First-principles data

Within LDA, Sb at the Mo position (site 2 of 2) in molybdenum mononitride [P6₃/mmc, no. 194] (on 1 of 16 sublattice sites) is found to have an a-axis length of 2.835 Å, a lattice parameter c of 11.43 Å, an avg. dopant–NN distance (6 neighbors) of 2.360 Å and an atomic volume change ΔΩ/Ω_0 of 2.650 %.

Pt at the Ni position (next to 8 Al and 6 Ni) in Al₄CoNi₃ [P4/mmm, no. 123] (biaxial ε_∥ = +1.5% on (001), 16.7% Pt) was studied in PBEsol, where its a-axis length equals 4.099 Å, its lattice parameter c equals 5.725 Å, its avg. dopant–NN distance (14 neighbors) equals 2.698 Å and its atomic volume change ΔΩ/Ω_0 equals 2.326 %.

A film with its surfaces parallel to the (001) planes of iron (~10 Å thick) was studied in PBE, where its a-axis length equals 2.833 Å, its mean NN distance equals 2.452 Å and its out-of-plane distance between the outermost atoms equals 8.604 Å.

Zr at the Ti position in Si₂TaTi [P-6m2, no. 187] (with 25% zirconium) was studied in PBEsol, where its a-axis length equals 2.941 Å, its lattice parameter c equals 8.331 Å, its avg. dopant–NN distance (12 neighbors) equals 2.830 Å and its atomic volume change ΔΩ/Ω_0 equals 2.771 %.

Within r²SCAN, ordered W₀.₂₅Mo₀.₇₅N [P-3m1, no. 164] is found to have an a-axis length of 2.846 Å and a lattice parameter c of 11.47 Å.

Within PBEsol, IrO₄W [P2₁/c, no. 14] is found to have an a-axis length of 5.569 Å, a unit-cell parameter b of 4.618 Å, a lattice parameter c of 5.605 Å, a volumetric mass density of 10.98 g/cm³, a mean NN distance of 1.964 Å and a lattice angle β of the conventional cell of 112.7 degrees.

Within PBEsol, Al at the Si position in ordered Ge₀.₉Si₀.₁ [I-4m2, no. 119] (on 1 of 5 sublattice sites) is found to have an a-axis length of 3.999 Å, a lattice parameter c of 28.26 Å, an avg. dopant–NN distance (4 neighbors) of 2.463 Å and an atomic volume change ΔΩ/Ω_0 of 0.485 %.

Within PBE+D3(BJ), GaInSeTe [P3m1, no. 156] is found to have an a-axis length of 4.056 Å, a lattice parameter c of 16.57 Å, a volumetric mass density of 5.501 g/cm³, a mean NN distance of 2.643 Å and an average interlayer spacing of 8.286 Å.

Si at the P position (next to 1 Al and 3 Sc) in AlP₂Sc [P3m1, no. 156] (with 5.56% silicon) was studied in PBEsol, where its a-axis length equals 3.981 Å, its lattice parameter c equals 6.685 Å, its avg. dopant–NN distance (4 neighbors) equals 2.567 Å and its atomic volume change ΔΩ/Ω_0 equals 0.285 %.

Within PBEsol, Al at the Si position (site 5 of 5) in Co₃Ni₂Si₁₀ [C2/m, no. 12] (on 1 of 30 sublattice sites) is found to have an a-axis length of 6.540 Å, a unit-cell parameter b of 3.772 Å, a lattice parameter c of 15.57 Å, an avg. dopant–NN distance (4 neighbors) of 2.373 Å and an atomic volume change ΔΩ/Ω_0 of 0.506 %.

Within LDA, As at the Si position in triiron silicide [Fm-3m, no. 225] (on 1 of 8 sublattice sites) is found to have an a-axis length of 5.484 Å, an avg. dopant–NN distance (8 neighbors) of 2.382 Å and an atomic volume change ΔΩ/Ω_0 of 0.785 %.

O at the N position in Ga₂NP [P-4m2, no. 115] (on 1 of 8 sublattice sites) was studied in PBE, where its a-axis length equals 3.591 Å, its lattice parameter c equals 4.999 Å, its avg. dopant–NN distance (4 neighbors) equals 2.183 Å and its atomic volume change ΔΩ/Ω_0 equals 0.792 %.

InGa3N4 [Cm] was studied in PBEsol, where its a-axis length equals 12.06 Å, its unit-cell parameter b equals 3.263 Å, its lattice parameter c equals 5.674 Å, its volumetric mass density equals 6.391 g/cm³, its mean NN distance equals 1.967 Å and its average distance d_avg from In to the 4 nearest atoms equals 2.106 Å.

Within PBE, S substituting for As (site 1 of 2) in Al5PAs2Sb2 [P1] (1 in 6) is found to have an a-axis length of 4.165 Å, a unit-cell parameter b of 5.848 Å, a lattice parameter c of 10.95 Å, an avg. dopant–NN distance (4 neighbors) of 2.501 Å and an atomic volume change ΔΩ/Ω_0 of -0.862 %.

As at the Se position (next to 1 Hg and 3 Mg) in HgMg₃S₂Se₂ [P3m1, no. 156] (with 25% arsenic) was studied in r²SCAN, where its a-axis length equals 4.116 Å, its lattice parameter c equals 13.75 Å, its avg. dopant–NN distance (4 neighbors) equals 2.617 Å and its atomic volume change ΔΩ/Ω_0 equals -0.036 %.

Within PBE+D3(BJ), Al at the Sn position (next to 6 S) in S₃SnTeZr [P3m1, no. 156] (on 1 of 6 sublattice sites) is found to have an a-axis length of 3.689 Å, a lattice parameter c of 23.90 Å, an avg. dopant–NN distance (6 neighbors) of 2.468 Å and an atomic volume change ΔΩ/Ω_0 of -2.550 %.